formula  space group  system  experiment  theory  remark  result
V$_{3}$HfCN$_{3}$  I4mm  on the lattice of Ti3HfCN3  -  r²SCAN  -  average nearest-neighbor distance ⟨d$_{NN}$⟩ 2.123 Å; ⟨d⟩ from the V site to its 6 NNs 2.167 Å
AgAl5  P-3m1  -  -  GGA-PBEsol  -  (ρλ)_c 8.812 10⁻¹⁶ Ω m²
Ti$_{6}$Sc$_{2}$O  P-3m1  -  -  GGA-PBEsol  -  bulk modulus K 108 GPa
PbZrO$_{3}$  P2$_{1}$/m  -  PbZrO3 (Pbam): static permittivity 110 (antiferroelectric)  r²SCAN  -  ε(0) 34.7
Bi$_{2}$OS$_{2}$  P4/nmm  +3% biaxial strain in the (110) plane  -  rVV10  -  lowest optical-branch frequency at the BZ center (negative for an imaginary mode) -90.40 cm^-1
GaBAsSb  Pmm2  -  -  OFR2  -  D(E) averaged from about 0.2 eV below to about 0.2 eV above E$_{F}$ 0.033 states/eV per atom
BiInS$_{3}$  P2$_{1}$/m  +1.6% biaxial strain in the (010) plane  -  r²SCAN  -  ε(0) 45.9
BaMgAl  I4/mmm  -1% uniaxial strain along [110]  -  r²SCAN  without LO-TO splitting  highest optical phonon frequency at Γ 295 cm^-1